Calculated properties

Task: estimate the r2SCAN+rVV10 result for Cs2PtP2 in #63.
Answer: density 5.57 g/cm³ and cohesive energy 3.64 eV/atom

Experimentally, Mn3Ga (I4/mmm) has a density of 7184 kg/m³ (tetragonal, 300 K, from X-ray cell).
Task: estimate the PBE result for tetragonal Mn3Ga.
Answer: density 7.70 g/cm³, energy above competing phases -15 meV/atom, cohesive energy 3.66 eV/atom and states at Fermi level 0.76 per eV per atom

Task: estimate the r2SCAN result for CsCl-type CaPd.
Answer: density 5.65 g/cm³, energy above competing phases 11 meV/atom, cohesive energy 3.75 eV/atom and states at Fermi level 0.33 per eV per atom

Q: What does r2SCAN+rVV10 give for NbSeSCl2 in #12?
A: The density is 4.04 g/cm³, the energy above competing phases is 1 meV/atom and the cohesive energy is 4.26 eV/atom.

Q: What does r2SCAN give for AlSbO4 (aluminum antimonate) in #18?
A: The density is 5.85 g/cm³, the energy above competing phases is 33 meV/atom and the cohesive energy is 5.20 eV/atom.

Q: What does r2SCAN+U give for MnTaO3F in #9?
A: The density is 6.87 g/cm³ and the energy above competing phases is 34 meV/atom.

Task: estimate the r2SCAN result for NiBeP in #62.
Answer: density 4.80 g/cm³, energy above competing phases 86 meV/atom, cohesive energy 4.31 eV/atom and states at Fermi level 0.41 per eV per atom

Q: What does r2SCAN give for CsCl-type FeBe (no spin)?
A: The density is 6.22 g/cm³, the cohesive energy is 3.96 eV/atom and the states at Fermi level is 1.577 per eV per atom.